Ir [Fm-3m], N-N pair (interstitial N), 108-site supercell, 2.21 Å apart, sharing 2 host neighbours, each N beside 4 Ir by r²SCAN → change in relaxation volume upon pair formation -0.2 Å^3, greatest distance moved by a host atom 0.29 Å, Bader charge on N -0.83 e, minimum N-Ir distance 1.88 Å
HfSi [Pnma], (100) surface, outer planes as cut: Hf/Si/Si/Hf at depths of 0.0/0.9/1.5/2.4 Å, axes: 6.9 × 3.8 × 5.2 Å by r2SCAN+rVV10//rev-vdW-DF2 (remark: not checked against measurements) → work function 2.92 eV
free-standing 2H-MoS$_{2}$ monolayer with P at the S site by HSE → ground-state charge for electron chemical potential at midgap -1 e, upper end of the range of stable charges 0.00 e, most negative stable charge state -1 e
bare monoclinic HfO2(-111), ordered monolayer of the phosphonic acid C11H25O4P (R-PO(OH)2 → RPO3H* + H*, R = 11-hydroxyundecyl, H* on a surface anion), 4.58 molecules per nm², 2 per cell by BEEF-vdW on rev-vdW-DF2 geometries (remark: not checked against measurements; a proton has passed between the heads, so the equation gives their average form) → average reaction energy per adsorbate (uncoated surface and gas as reference, negative = favourable) -2.64 eV
surface reaction RhCl₃(ads) + Al(ads) → RhCl₂(ads) + AlCl(ads) on Al/Rh-terminated RhAl(110) by rev-vdW-DF2 (remark: this method puts whole depositions too far uphill) → reaction energy for separately adsorbed reactants and products -1.70 eV
clean TiN(100) surface, RuO4 adsorbed, 1.16 nm² of surface per supercell by r2SCAN+rVV10 (remark: the adsorbed molecule has a nearly broken bond) → adsorption-induced dipole moment per cell, positive if its positive end points away from the surface -1.15 e Å, work function change upon adsorption 1.76 eV, zero-point energy (ZPE) contribution to the adsorption energy 0.02 eV, entropy of adsorption in the harmonic approximation at 250 °C and 1 bar -180 J/(mol K)
Zn$_{0.67}$Mg$_{0.33}$O (wurtzite), Zr content 2.08% of cation sites, compensating cation vacancies 2.08% of cation sites, zero stress, one Zn$_{30}$Mg$_{16}$ZrO$_{48}$ special quasirandom structure (SQS), single-domain by DFT-LDA (remark: not checked against measurements) → C$_{11}$ 202 GPa, C$_{12}$ 124 GPa, C$_{13}$ 109 GPa, C$_{33}$ 147 GPa, C$_{44}$ 42 GPa
amorphous Ta$_{2}$O$_{5}$ surface of 4.7 OH/nm² carrying the O-MoO$_{2}$Cl* product of the MoO$_{2}$Cl$_{2}$ step O-H* + MoO$_{2}$Cl$_{2}$ → O-MoO$_{2}$Cl* + HCl, reaction MoO2Cl* + H2 → MoHOCl(OH)*, 1.27 nm² of surface per supercell by r2SCAN+rVV10 (remark: one patch of a glass that a learned potential made; the precursor's own reaction is doubtful; the reference surface relaxed to a lower form; the slab has a lower form) → bond distance of the new H-O bond in the final state 0.97 Å, bond distance of the new Mo-H bond in the final state 1.72 Å
otherwise clean Si(001)-2×1 with an in-plane strain of −3.0%, reaction SiH2* → SiH* + H* (decomposition of an adsorbed fragment; the group's H moves to a surface Si atom that is two bonds from its site) bridging the two atoms of one dimer (Si and Si), slab model with a 2.22 nm² lateral cell by transition-state theory on r2SCAN+rVV10 (remark: this method missed its lab check on barriers; the path was followed in a higher electronic state) → log10 of the rate constant in s⁻¹ at 400 °C 5.4, log10 of the rate constant in s⁻¹ at 600 °C 7.2, log10 of the rate constant in s⁻¹ at 800 °C 8.3, log10 of the rate constant in s⁻¹ at 1000 °C 9.0
surface-bound NHNH on (001)-oriented, Mo/N-terminated beta-phase Mo$_{2}$N by r2SCAN+rVV10//rev-vdW-DF2 (remark: the same calculation in rev-vdW-DF2 missed its lab check on binding energies) → harmonic Gibbs free energy of adsorption at 10 Pa and 200 °C -2.47 eV, harmonic Gibbs free energy of adsorption at 10 Pa and 300 °C -2.20 eV, harmonic Gibbs free energy of adsorption at 10 Pa and 400 °C -1.94 eV
Ag adatom on a free-standing 1H-WS$_{2}$ monolayer containing a single top-layer S vacancy by r2SCAN+rVV10 (remark: this method missed its lab check) → binding energy at the most stable site, relative to the free atom (positive = bound) 2.35 eV, energy at the top of the pass-through barrier, relative to the atom far from the sheet 4.63 eV, energy of the Ag atom at its global minimum site, bulk Ag as reference 0.81 eV, formation energy of the pass-through transition state, referenced to bulk Ag 7.79 eV, energy at the most stable site relative to an adatom on the pristine sheet -1.65 eV, transition-state energy for passing through the sheet, relative to an adatom on the pristine sheet 5.33 eV
protolysis transition state (TiI₄ + CH₃CH(CH₃)OH → Ti(CH₃CH(CH₃)O)I3 + HI, gas phase), singlet pathway by ωB97X-D3(BJ) → length of the forming H–I bond 1.77 Å, H–I Mayer bond order (forming bond) 0.67